Computed values

Compound	Symmetry	System	Functional	Remark	Result	experiment
GeI2	P-3m1	two-dimensional (2D) nanosheet, 1 layer	HSE12s	-	theoretical smallest direct gap 3.184 eV	-
HfCr2Al5	C2/m	yttrium on the hafnium site (Y_Hf), 1 in 4	DFT-PBEsol	doubtful: the cells may be in different spin or electronic states, so their differences needn't come from the stated change	substitution energy 0.03 eV	-
zircon-type YVO4	-	ruthenium on the vanadium site (Ru_V), 1 in 6	DFT-HSE06	doubtful	theoretical widest gap near the Fermi level 1.804 eV	undoped YVO4 (I41/amd): band gap 3.8 eV
La2Pd5Pt3Al6	Pm	-	DFT-r2SCAN	-	volume 17.7 Å³/atom	-
(010)-oriented PbGe2F6 surface	C2/m	13.9 Å film	DFT-HSE06	doubtful: it includes the strain energy of another functional's geometry	surface energy -0.02 J/m2	-
MnAu2	Pnma	neutral manganese vacancy (V_Mn), 24-atom cell	DFT-r2SCAN	-	mean outward shift of the defect site's first shell of neighbours -0.029 Å; largest shift of a host atom 0.062 Å	-
(101)-oriented TaRh surface	P4/mmm	4.6 Å film	PBEsol+DMFT	-	largest lasting moment of a d shell in the paramagnet 0.048 μB; largest instantaneous moment of a d shell 1.259 μB; mass enhancement of the quasiparticles 1.038	-
CdSr3CaO5	Cm	-	PBEsol+D3	doubtful: it includes the strain energy of another functional's geometry	energy of mixing from CdSr4O5 and CdCa4O5 in the C2/m structure 14.52 meV/atom	-
Mo6PtNi	P4/mmm	-	AM05	-	density of states within about 0.4 eV of the Fermi level 0.903 states/eV per atom	-
Yb2Ni4As3P	Amm2	-	DFT-r2SCAN	-	bulk modulus 114 GPa	-
(101)-oriented Ba3In2O4S2 surface	I4/mmm	4.2 Å film	DFT-HSE06	-	surface energy 0.71 J/m2	-
AgCu9	P4/mmm	-	DFT-PBEsol	-	bulk modulus 161 GPa	-
(010)-oriented LaY2ScO6 surface	Cm	3.7 Å film	r²SCAN+D3(BJ)	-	surface energy 1.22 J/m2	-
(010)-oriented GaAlS2Se surface	Cm	7.5 Å film	DFT-r2SCAN	-	theoretical smallest direct gap 2.498 eV	-
(100)-oriented Rh2Pt surface	I4/mmm	9.5 Å film	HSE12	-	theoretical band gap 0.00 eV	-
(0001)-oriented Ba8Sr6Ir surface	R-3	14.1 Å film	DFT-PBEsol	-	work function 2.48 eV	-
MgAg2TeSe4	Imma	-	DFT-HSE06	-	theoretical band gap 0.00 eV	-
ZrFe6Ge6	P6/mmm	(10-11) surface, 11.3 Å film	DFT-r2SCAN	not the ground state	theoretical band gap 0.00 eV	-
ZrTa2Al4	I4/mmm	neutral Ta vacancy, 28-atom cell	OFR2	-	density of states within about 0.4 eV of the Fermi level 0.507 states/eV per atom	-
K2Ca2SbBi	P4mm	tellurium on the bismuth site (Te_Bi), 1 in 4	mTASK	-	largest spin moment on one atom 0.044 μB	-
Na2InGaSe4	I-4	(100) surface, 10.1 Å film	DFT-HSE06	-	ionization potential 5.94 eV	-
PtV2Te6	C2/m	-	rVV10	-	volume 27.0 Å³/atom	-
YRuSn3	I4mm	Ta substituting for Y, 1 in 5	DFT-PBEsol	-	density of states within about 0.4 eV of the Fermi level 0.488 states/eV per atom	-
CaMg2Cu2	-	(010) slab, about 9 Å thick (on the ordered crystal's own axes)	DFT-HSE06	-	theoretical band gap 0.00 eV	-
PtPdZn4	C2/m	-	DFT-PBEsol	without LO-TO splitting	highest zone-center phonon 212 cm-1	-
Sr2PbSnO6	P2_1/c	-	DFT-r2SCAN	-	formation energy -2.20 eV/atom	-
RhPt5	Cmmm	-	r²SCAN+SOC	-	density of states within about 0.2 eV of the Fermi level 1.651 states/eV per atom	-
Li4CaSb2	R-3m	-	DFT-PBEsol	-	elastic constant C13 11.10 GPa; elastic constant C33 65.24 GPa; elastic constant C44 21.70 GPa; Poisson's ratio (Hill average) 0.173; longitudinal speed of sound in a polycrystal 4.509 km/s; transverse speed of sound in a polycrystal 2.835 km/s	-
(010)-oriented InGaAl2P2Sb2 surface	Cm	10.4 Å film	DFT-r2SCAN	-	electron affinity 3.80 eV	-
NaLiMnS2	P1	neutral lithium-on-sodium antisite (Li_Na), 30-atom cell, from the pure elements	DFT-r2SCAN	-	formation energy 0.04 eV	-
Sb3AsS6	Pmc2_1	two-dimensional (2D) nanosheet, 1 layer	SevenNet-l3i5+D3(BJ) (machine-learned potential)	-	formation energy -0.21 eV/atom	-
AlPTe2Se2	P1	-	WC	doubtful: it relaxed to a cell whose proportions differ from the given one's by over 8%	hole mass (harmonic mean over directions) 0.503 m_e	-